DFT results

[DFT-PBEsol] ZrB2 [P6/mmm], AlB2-type structure, in tension along [0001], other stresses relaxed: true stress at 15% elongation = 42.9 GPa, true stress at 17.5% elongation = 47.0 GPa, true stress at 20% elongation = 50.5 GPa, true stress at 22.5% elongation = 53.4 GPa, true stress at 25% elongation = 55.5 GPa, true stress at 27.5% elongation = 56.9 GPa
[DFT-PBEsol] CdS [P63mc], wurtzite structure, in tension along [2-1-10], other stresses relaxed: true stress at 1% elongation = 0.49 GPa, true stress at 2.5% elongation = 1.23 GPa, true stress at 5% elongation = 2.37 GPa, true stress at 7.5% elongation = 3.45 GPa, true stress at 10% elongation = 4.40 GPa, true stress at 12.5% elongation = 5.23 GPa
[RPBE] Cu [Fm3̄m, cubic], ordered alloy with Mo substituting for 1 of 16 Cu atoms, Cu₁₅Mo, no net charge, symmetry Im-3m, stretched along [110], other stresses zero: true stress at 10% elongation = 3.10 GPa
[rev-vdW-DF2] WSe₂ (tungsten selenide) [P6₃/mmc, hexagonal], 2H structure, tensile strain applied along [0001], other strain components free to relax: true stress at 11.9% elongation = 1.53 GPa, true stress at 12.5% elongation = 1.51 GPa, true stress at 12.8% elongation = 1.48 GPa, true stress at 13.1% elongation = 1.46 GPa, true stress at 13.8% elongation = 1.43 GPa, true stress at 15% elongation = 1.42 GPa
[RPBE] ZrN (zirconium nitride) [Fm3̄m, cubic], relaxed [111] tensile loading at a fixed hydrostatic pressure of −2 GPa, stress and strain measured from equilibrium at that pressure (remark: past the first instability in r2SCAN): true stress at 20% elongation = 53.7 GPa, true stress at 22.5% elongation = 58.9 GPa, true stress at 25% elongation = 63.5 GPa, true stress at 27.5% elongation = 67.7 GPa, true stress at 30% elongation = 71.1 GPa, true stress at 32.5% elongation = 74.1 GPa
[DFT-r2SCAN] TiN (titanium nitride) [Fm3̄m, cubic], ordered alloy with V substituting for 1 of 8 Ti atoms, neutral Ti7VN8 cell of symmetry Fm-3m, in tension along [100], other stresses relaxed: true stress at 1% elongation = 5.31 GPa, true stress at 2.5% elongation = 12.2 GPa, true stress at 5% elongation = 21.3 GPa, true stress at 7.5% elongation = 27.7 GPa, true stress at 10% elongation = 31.7 GPa, true stress at 12.5% elongation = 33.6 GPa
[DFT-r2SCAN] RhAl intermetallic [Pm3̄m, cubic], under [100] uniaxial tensile stress: true stress at 15% elongation = 17.7 GPa, true stress at 17.5% elongation = 20.3 GPa, true stress at 20% elongation = 22.7 GPa, true stress at 22.5% elongation = 24.9 GPa, true stress at 25% elongation = 26.6 GPa
[DFT-PBEsol] CoAl intermetallic [Pm3̄m, cubic], relaxed [100] tensile loading at a fixed hydrostatic pressure of 4 GPa, with the pressurized crystal as the stress and strain reference: true stress at 15% elongation = 16.3 GPa, true stress at 17.5% elongation = 17.4 GPa, true stress at 20% elongation = 18.8 GPa, true stress at 22.5% elongation = 20.5 GPa, true stress at 25% elongation = 22.4 GPa